First-principles data

DFT-r2SCAN predicts that SrGe2Br3Cl3 [Cm] (remark: doubtful: it includes the strain energy of another functional's geometry) has an energy of mixing from SrGe2Br6 and SrGe2Cl6 in the C2/m structure of 1.449 meV/atom. DFT-r2SCAN gives SrGe<sub>2</sub>Br<sub>5</sub>Cl [Cm, no. 8] (remark: doubtful: it includes the strain energy of another functional's geometry) an energy of mixing from SrGe2Br6 and SrGe2Cl6 in the C2/m structure of 5.985 meV/atom.